LC-ωPBE predicts that the point defect Ru_{Ga} (site 2 of 2) in CaGa4O7 (space group C2/c) (1 in every 16 substituted) has a computed largest gap near EF of 8.093 eV, a computed energy separation between the highest filled and lowest empty states of 8.093 eV and a total spin magnetic moment of the cell of 1 μB.
HSE06 gives the point defect Bi_{S} (site 1 of 4) in RbSbS2 (space group P-1) (1 in every 16 substituted) a computed largest gap near EF of 0.963 eV, a computed energy separation between the highest filled and lowest empty states of 0.963 eV, a total spin magnetic moment of the cell of 1 μB and a maximum local spin moment of 0.440 μB.
HISS predicts that the point defect Sn_{Bi} in BiAlF6 (space group R-3) (1 in every 4 substituted) has a computed largest gap near EF of 3.486 eV, a computed energy separation between the highest filled and lowest empty states of 2.188 eV, a total spin magnetic moment of the cell of 1 μB and a maximum local spin moment of 0.334 μB.
r²SCAN gives In substituting for Zn in HgZnSe2 (space group I-42d) (1 in 8) a computed largest gap near EF of 0.322 eV and a computed energy separation between the highest filled and lowest empty states of 0.000 eV.
SOGGA gives the point defect Au_{Cd} in wurtzite-stannite Cu2CdGeS4 (space group Pmn2_1) (12.5% Au substitution) a computed largest gap near EF of 0.456 eV and a computed energy separation between the highest filled and lowest empty states of 0.000 eV. When undoped Cu2CdGeS4 (wurtz-stannite, Pmn21) is measured, the band gap is 2.0 eV (300 K, average or recommended value).
DD-PBE0 gives the point defect Fr_{Tl}[0] in Fr4TlF5 (space group I4) (supercell size: 40 atoms) a computed largest gap near EF of 7.491 eV and a computed energy separation between the highest filled and lowest empty states of 7.491 eV.
HSEsol gives Cd2Hg2SSe3 (space group Pm) a computed largest gap near EF of 0.601 eV and a computed energy separation between the highest filled and lowest empty states of 0.601 eV.
HSE06 gives CsNa2TaS4 (space group I-42m) a computed largest gap near EF of 3.569 eV and a computed energy separation between the highest filled and lowest empty states of 3.569 eV.